{"compound": "tetragonal YFe2Si2B", "space_group": "P4/mmm", "method": "r2SCAN", "magnetisation [T]": 0.48, "spin polarisation at Fermi level [%]": -32}
{"compound": "orthorhombic ordered In0.5Al0.5Cl2", "space_group": "Pnma", "method": "HSE06", "theoretical band gap [eV]": 4.84}
{"compound": "Sc3Ru", "space_group": "Cmcm", "method": "r2SCAN", "shear modulus [GPa]": 29.3, "Young's modulus [GPa]": 77.5, "Poisson ratio": 0.32, "density [g/cm³]": 4.66, "hydrostatic bulk modulus [GPa]": 73.4, "universal anisotropy index": 1.4}
{"compound": "monoclinic C12H16O2", "space_group": "P2_1/c", "method": "r²SCAN + SOC", "valence spin splitting [meV]": 0.00, "valence spin splitting coefficient α [eV Å]": 0.00, "conduction spin splitting [meV]": 0.00, "conduction spin splitting coefficient α [eV Å]": 0.00}